According to PET-OMAD-S (machine-learned potential), monoclinic ordered VZr₀.₅Ti₀.₅Si₂ (Pm, no. 6) has an incompressibility of 156 GPa.

According to SevenNet-l3i5 (machine-learned potential), orthorhombic La₄PdAg₃ intermetallic (Pmm2, no. 25) has an incompressibility of 50 GPa.

According to MACE-MPA-0+D3(BJ) (machine-learned potential), Sr3TiGeO7 (I4mm) has an incompressibility of 144 GPa.

According to N12, SrOs2O6 (P63/mcm) has an incompressibility of 103 GPa.

According to HISS, infinite-layer YNiO₂ (remark: doubtful) has an incompressibility of 176 GPa.

According to r²SCAN, hexagonal tantalum cobalt silicide Ta₂Co₃Si (P6₃/mmc, no. 194) has an incompressibility of 268 GPa.

According to PET-MAD-S 1.6 (machine-learned potential), rhombohedral molybdenum indium oxide MoInO₂ (R3̄m, no. 166) has an incompressibility of 146 GPa.

At the PET-MAD-S 1.6 (machine-learned potential) level, orthorhombic ordered Ga₀.₈Al₀.₂P₀.₆Sb₀.₄ (Imm2, no. 44) shows an incompressibility of 66 GPa.

According to PBEsol, orthorhombic ordered W₀.₅Mo₀.₅Pt (Cmmm, no. 65) has an incompressibility of 315 GPa.

According to PET-MAD-S 1.6 (machine-learned potential), orthorhombic Mg₅Ag₆Al intermetallic (Immm, no. 71) has an incompressibility of 71 GPa.

According to r²SCAN, monoclinic strontium bismuth niobium oxide Sr₂BiNbO₆ (C2/m, no. 12) (at the lattice parameters of Ba₂BiNbO₆) has an incompressibility of 102 GPa.

At the MACE-MPA-0 (machine-learned potential) level, rhombohedral ZrNb₃Mo₃Al intermetallic (R3, no. 146) shows an incompressibility of 167 GPa.

According to PET-OMat-S (machine-learned potential), Ba6Zn2CdIn3 (Immm) has an incompressibility of 23 GPa.

At the PET-OMAD-S (machine-learned potential) level, trigonal sodium copper lanthanum antimonide NaCu₂LaSb₂ (P3̄m1, no. 164) shows an incompressibility of 39 GPa.

According to PET-OMAD-S (machine-learned potential), monoclinic ordered Cs₁.₅Rb₀.₂₅K₀.₂₅AgP (Cm, no. 8) has an incompressibility of 18 GPa.

At the PBEsol level, tetragonal La₃Ni₂N₃P₂ (I4/mmm, no. 139) shows an incompressibility of 157 GPa.